Compound; Space group; System; Method; Remark; Spin-up minus spin-down electron count in the atom's Voronoi cell [electrons]
HfO2; Pca21; F on O's site next to a vacancy of O, charge 0, spin 1/2, on the O site with 3 Hf at a mean 2.10 Å and the O site with 4 Hf at a mean 2.18 Å, about C1 symmetry, nucleus: Hf with 7 O at 2.04 to 2.27 Å, 3.49 Å from the atom with the most spin; r²SCAN on HSE06 geometries; the electron may be partly the host's own; 0.007
4H-silicon carbide; -; substitutional Ru impurity at the Si site, 4H polytype, charge -1, spin 1/2, on the hexagonal site of Si, about Cs symmetry, nucleus: Ru with 4 C at 2.00 to 2.07 Å, part of the defect and with the most spin; r²SCAN on HSE06 geometries; -; 0.420